[DFT-r2SCAN] IrCoGa2 [P4/mmm]: ΔEf = -0.33 eV per atom
[DFT-HSE06] Ni3Rh2 (10-11) [No. 166], 8.9 Å film (remark: doubtful: the run may have ended in a false, metastable or unconverged electronic or spin state): magnetic moment = 0.85 μB per atom
[MS0] Hf3N4Sr [No. 194]: DOS within ~0.4 eV of EF = 0.239 states/eV per atom
[r²SCAN+SOC] CSc2 [No. 164], Ta_Sc defect, 1 in 18 (remark: doubtful: it includes the strain energy of another functional's geometry): substitution energy = 0.30 eV
[DFT-r2SCAN] PtRh2 (100) [No. 62], 5.4 Å film: mean nearest-neighbour distance = 2.595 Å, film thickness (nucleus to nucleus) = 3.824 Å, minimum nearest-neighbour distance = 2.559 Å
[DFT-PBEsol] Hf2CN [Pmm2]: DOS within ~0.4 eV of EF = 0.205 states/eV per atom
[r²SCAN+SOC] ordered Zr0.5Ti0.5Pd7 [No. 123], V_Pd^{0} defect (site 5 of 5), 32-atom cell, from the pure elements (remark: doubtful: it includes the strain energy of another functional's geometry): E_form = 1.60 eV
[DFT-r2SCAN] As2CaCu2 (100) [No. 129], 6.2 Å film: calculated bandgap energy = 0.00 eV